First-principles data

a-In–Ga–Zn–O with cation ratio In:Ga:Zn = 1:1:4, Ga atom (bonded to 4 O; 3.56 Å from the defect) at an O vacancy holding one H (charge +1; as H on metal; the missing O was bonded to 1 In and 3 Zn; nearest metals Zn at 1.8 Å, Zn at 1.8 Å, Zn at 2.0 Å, In at 2.4 Å and Ga at 3.6 Å) / DFT-r2SCAN (remark: not checked against measurements; a learned potential made the glass; without the cell's charged background, about 0.2 eV higher per unit of positive charge; with the core hole its sign may differ) / Ga 1s binding energy shift without final-state effects, relative to the Ga average in the defect-free film: -0.15 eV / initial-state ΔBE(Ga 1s) vs. the same atom without the defect: -0.01 eV
amorphous gallium zinc oxide with an atomic Ga:Zn ratio of 5:1, Ga atom (bonded to 4 O; 3.51 Å from the defect) at an O vacancy (charge 0; the missing O was bonded to 3 Ga; nearest metals Ga at 1.5 Å, Ga at 1.8 Å, Ga at 2.4 Å, Zn at 3.2 Å and Ga at 3.5 Å) / DFT-r2SCAN (remark: not checked against measurements; a learned potential made the glass; with the core hole its sign may differ) / Ga 1s binding energy shift without final-state effects, relative to the Ga average in the defect-free film: 0.16 eV / initial-state ΔBE(Ga 1s) vs. the same atom without the defect: -0.11 eV
a-In–Ga–Zn–O with cation ratio In:Ga:Zn = 1:3:6, Ga atom (neighbours O at 1.80, 1.84 and 1.91 Å; H at 1.60 Å; nearest metal Zn at 2.72 Å; 1.6 Å from the defect) at an O vacancy holding two H (charge 0; as two H on metals; the missing O was bonded to 2 Ga and 1 Zn; nearest metals Ga at 1.8 Å, Ga at 1.9 Å, Zn at 2.5 Å, Ga at 2.6 Å and Zn at 3.2 Å) / DFT-r2SCAN (remark: not checked against measurements; a learned potential made the glass; with the core hole its sign may differ) / Ga 1s binding energy shift without final-state effects, relative to the Ga average in the defect-free film: 0.58 eV / initial-state ΔBE(Ga 1s) vs. the same atom without the defect: 0.04 eV
amorphous Ga2O3, Ga atom (with a share of the trapped electrons; neighbours O at 1.93, 1.99, 2.00 and 2.01 Å; nearest metal Ga at 2.54 Å; 2.54 Å from the defect) at interstitial H (charge -1; as a hydroxyl; nearest metals Ga at 2.4 Å, Ga at 2.5 Å, Ga at 2.7 Å, Ga at 2.7 Å and Ga at 2.8 Å) / DFT-r2SCAN (remark: not checked against measurements; a learned potential made the glass; metals trap two of the electrons; without the cell's charged background, about 0.2 eV higher per unit of positive charge; with the core hole its sign may differ) / Ga 1s binding energy shift without final-state effects, relative to the Ga average in the defect-free film: -0.07 eV / initial-state ΔBE(Ga 1s) vs. the same atom without the defect: -0.27 eV
amorphous indium gallium oxide with an atomic In:Ga ratio of 1:1, Ga atom (bonded to 5 O; 3.43 Å from the defect) at interstitial H (charge -1; as a hydroxyl; nearest metals Ga at 2.4 Å, In at 2.5 Å, In at 2.6 Å, Ga at 3.1 Å and In at 3.2 Å) / DFT-r2SCAN (remark: not checked against measurements; a learned potential made the glass; metals trap two of the electrons, and in HSE06 such forms are almost never as stable as charge +1; includes a lasting rearrangement of the glass; without the cell's charged background, about 0.2 eV higher per unit of positive charge; with the core hole its sign may differ) / Ga 1s binding energy shift without final-state effects, relative to the Ga average in the defect-free film: -0.05 eV / initial-state ΔBE(Ga 1s) vs. the same atom without the defect: -0.16 eV
amorphous In-Ga oxide (In:Ga = 1:2), Ga atom (bonded to 4 O; to 6 O without the defect; 2.28 Å from the defect) at an O vacancy holding two H (charge 0; as two H on metals; the missing O was bonded to 3 Ga; nearest metals Ga at 1.9 Å, Ga at 2.3 Å, Ga at 2.7 Å, Ga at 3.0 Å and Ga at 3.3 Å) / DFT-r2SCAN (remark: not checked against measurements; a learned potential made the glass; includes a lasting rearrangement of the glass; with the core hole its sign may differ) / Ga 1s binding energy shift without final-state effects, relative to the Ga average in the defect-free film: 0.45 eV / initial-state ΔBE(Ga 1s) vs. the same atom without the defect: 0.38 eV
a-In–Ga–Zn–O with cation ratio In:Ga:Zn = 2:1:3, Ga atom (bonded to 5 O; 2.71 Å from the defect) at interstitial H (charge +1; as a hydroxyl; nearest metals Zn at 2.4 Å, Zn at 2.5 Å, In at 2.5 Å, Ga at 2.7 Å and In at 2.7 Å) / DFT-r2SCAN (remark: not checked against measurements; a learned potential made the glass; includes a lasting rearrangement of the glass; without the cell's charged background, about 0.2 eV higher per unit of positive charge; with the core hole its sign may differ) / Ga 1s binding energy shift without final-state effects, relative to the Ga average in the defect-free film: 0.08 eV / initial-state ΔBE(Ga 1s) vs. the same atom without the defect: 0.01 eV
a-In–Ga–Zn–O with cation ratio In:Ga:Zn = 1:3:2, Ga atom (bonded to 5 O; to 4 O without the defect; 3.35 Å from the defect) at an O vacancy holding two H (charge 0; as two H on metals; the missing O was bonded to 1 Ga and 3 Zn; nearest metals Zn at 1.7 Å, Zn at 2.0 Å, Ga at 2.3 Å, Zn at 2.9 Å and Ga at 3.2 Å) / DFT-r2SCAN (remark: not checked against measurements; a learned potential made the glass; with the core hole its sign may differ) / Ga 1s binding energy shift without final-state effects, relative to the Ga average in the defect-free film: -0.08 eV / initial-state ΔBE(Ga 1s) vs. the same atom without the defect: -0.13 eV
amorphous In-Ga-Zn oxide (In:Ga:Zn = 2:1:2), Ga atom (bonded to 4 O; 3.42 Å from the defect) at interstitial H (charge +1; as a hydroxyl; nearest metals In at 2.5 Å, In at 2.5 Å, In at 2.7 Å, Zn at 3.0 Å and In at 3.3 Å) / DFT-r2SCAN (remark: not checked against measurements; a learned potential made the glass; without the cell's charged background, about 0.2 eV higher per unit of positive charge; with the core hole its sign may differ) / Ga 1s binding energy shift without final-state effects, relative to the Ga average in the defect-free film: 0.02 eV / initial-state ΔBE(Ga 1s) vs. the same atom without the defect: 0.04 eV
amorphous In-Ga-Zn oxide (In:Ga:Zn = 3:2:1), Ga atom (bonded to 4 O; 3.79 Å from the defect) at interstitial H (charge -1; as a hydroxyl; nearest metals Ga at 2.4 Å, In at 2.8 Å, In at 3.0 Å, In at 3.2 Å and Ga at 3.2 Å) / DFT-r2SCAN (remark: not checked against measurements; a learned potential made the glass; it may ionize in a larger cell; metals trap two of the electrons, and in HSE06 such forms are almost never as stable as charge +1; includes a lasting rearrangement of the glass; without the cell's charged background, about 0.2 eV higher per unit of positive charge; with the core hole its sign may differ) / Ga 1s binding energy shift without final-state effects, relative to the Ga average in the defect-free film: -0.08 eV / initial-state ΔBE(Ga 1s) vs. the same atom without the defect: -0.01 eV
amorphous In-Ga-Zn oxide (In:Ga:Zn = 3:1:2), Ga atom (bonded to 4 O; 2.90 Å from the defect) at an O vacancy holding two H (charge 0; as two H on metals; the missing O was bonded to 1 In and 2 Zn; nearest metals Zn at 2.0 Å, In at 2.0 Å, Zn at 2.3 Å, In at 3.2 Å and Ga at 3.5 Å) / DFT-r2SCAN (remark: not checked against measurements; a learned potential made the glass; with the core hole its sign may differ) / Ga 1s binding energy shift without final-state effects, relative to the Ga average in the defect-free film: 0.39 eV / initial-state ΔBE(Ga 1s) vs. the same atom without the defect: -0.02 eV
a-In–Ga–Zn–O with cation ratio In:Ga:Zn = 2:3:1, Ga atom (bonded to 4 O; 2.68 Å from the defect) at interstitial H (charge -1; as H on metal; nearest metals In at 1.8 Å, In at 2.1 Å, Ga at 2.7 Å, Ga at 2.8 Å and In at 3.2 Å) / DFT-r2SCAN (remark: not checked against measurements; a learned potential made the glass; the structure isn't a minimum in HSE06; usually not the lowest form at this charge; includes a lasting rearrangement of the glass; without the cell's charged background, about 0.2 eV higher per unit of positive charge; with the core hole its sign may differ) / Ga 1s binding energy shift without final-state effects, relative to the Ga average in the defect-free film: -0.15 eV / initial-state ΔBE(Ga 1s) vs. the same atom without the defect: -0.15 eV
amorphous InGaZnO4 quenched at 3 K/ps, Ga atom (neighbours O at 1.75, 1.77 and 1.78 Å; nearest metal Ga at 3.07 Å; 2.72 Å from the defect) at an O vacancy (charge +2; the missing O was bonded to 1 Ga and 2 Zn; nearest metals Zn at 2.2 Å, Ga at 2.7 Å, Zn at 2.8 Å, Zn at 3.0 Å and Ga at 3.5 Å) / DFT-r2SCAN (remark: not checked against measurements; a learned potential made the glass; includes a lasting rearrangement of the glass; without the cell's charged background, about 0.2 eV higher per unit of positive charge; with the core hole its sign may differ) / Ga 1s binding energy shift without final-state effects, relative to the Ga average in the defect-free film: 1.06 eV / initial-state ΔBE(Ga 1s) vs. the same atom without the defect: 1.57 eV
a-In–Ga–Zn–O with cation ratio In:Ga:Zn = 10:1:1, Ga atom (bonded to 4 O; 3.83 Å from the defect) at an O vacancy with one H 2.3 Å away (charge -1; as H on metal; the missing O was bonded to 3 In; the metals nearest to the vacant site are In at 1.5 Å, In at 1.9 Å, In at 2.3 Å, In at 3.1 Å and In at 3.5 Å) / DFT-r2SCAN (remark: not checked against measurements; a learned potential made the glass; it may ionize in a larger cell; metals trap two of the electrons, and in HSE06 such forms are almost never as stable as charge +1; without the cell's charged background, about 0.2 eV higher per unit of positive charge; with the core hole its sign may differ) / Ga 1s binding energy shift without final-state effects, relative to the Ga average in the defect-free film: -0.26 eV / initial-state ΔBE(Ga 1s) vs. the same atom without the defect: -0.06 eV
amorphous In-Ga-Zn oxide (In:Ga:Zn = 1:2:1), Ga atom (bonded to 4 O; 3.98 Å from the defect) at an O vacancy holding two H (charge +2; as one H on metal and a hydroxyl; the missing O was bonded to 1 In, 1 Ga and 1 Zn; nearest metals Zn at 1.9 Å, Ga at 2.1 Å, In at 2.9 Å, Ga at 3.3 Å and Ga at 3.3 Å) / DFT-r2SCAN (remark: not checked against measurements; a learned potential made the glass; without the cell's charged background, about 0.2 eV higher per unit of positive charge; with the core hole its sign may differ) / Ga 1s binding energy shift without final-state effects, relative to the Ga average in the defect-free film: 0.47 eV / initial-state ΔBE(Ga 1s) vs. the same atom without the defect: 0.11 eV
amorphous indium gallium oxide with an atomic In:Ga ratio of 1:5, Ga atom (bonded to 4 O; 3.46 Å from the defect) at interstitial H (charge +1; as a hydroxyl; nearest metals Ga at 2.4 Å, Ga at 2.5 Å, Ga at 2.6 Å, Ga at 3.0 Å and Ga at 3.4 Å) / DFT-r2SCAN (remark: not checked against measurements; a learned potential made the glass; without the cell's charged background, about 0.2 eV higher per unit of positive charge; with the core hole its sign may differ) / Ga 1s binding energy shift without final-state effects, relative to the Ga average in the defect-free film: 0.15 eV / initial-state ΔBE(Ga 1s) vs. the same atom without the defect: 0.00 eV